## ZnInGaO4 (R3m), Rh on Ga's site
r²SCAN results
Bader charge of the Rh atom (defect charge +2): 1.73 e
Bader charge of the Rh atom (defect charge +1): 1.60 e
Bader charge of the Rh atom (defect charge 0): 1.37 e
Bader charge of the Rh atom (defect charge -1): 1.00 e

## zincblende Ge0.5Si0.5, Rh_Ge center
r²SCAN results
Bader charge of the Rh atom (defect charge +1): -1.24 e
Bader charge of the Rh atom (defect charge 0): -1.35 e
Bader charge of the Rh atom (defect charge -1): -1.47 e

## Si2ON2 (Cmc21), Rh on Si's site
r²SCAN results
Bader charge of the Rh atom (defect charge +1): 1.43 e
Bader charge of the Rh atom (defect charge 0): 1.30 e
Bader charge of the Rh atom (defect charge -3): 0.37 e
Bader charge of the Rh atom (defect charge -4): -0.03 e

## 2H-tungsten(IV) selenide, Rh_W center
r2SCAN+rVV10 results
Bader charge of the Rh atom (defect charge +1): 0.18 e
Bader charge of the Rh atom (defect charge -1): 0.10 e
Bader charge of the Rh atom (defect charge -2): 0.10 e

## monoclinic gallium sesquioxide, Rh_Ga center, 4i Wyckoff site, 6 O neighbours, mean distance 2.00 Å
r²SCAN results
Bader charge of the Rh atom (defect charge +2): 1.84 e
Bader charge of the Rh atom (defect charge +1): 1.69 e
Bader charge of the Rh atom (defect charge 0): 1.40 e

## zinc-blende InP (F-43m), Rh on In's site
r2SCAN+rVV10 results
Bader charge of the Rh atom (defect charge +2): 0.05 e
Bader charge of the Rh atom (defect charge +1): 0.05 e

## corundum (aluminum(III) oxide), Rh_Al center
r²SCAN results
Bader charge of the Rh atom (defect charge +3): 1.96 e
Bader charge of the Rh atom (defect charge +2): 1.84 e
Bader charge of the Rh atom (defect charge +1): 1.65 e
Bader charge of the Rh atom (defect charge 0): 1.34 e
Bader charge of the Rh atom (defect charge -1): 0.97 e
Bader charge of the Rh atom (defect charge -2): 0.55 e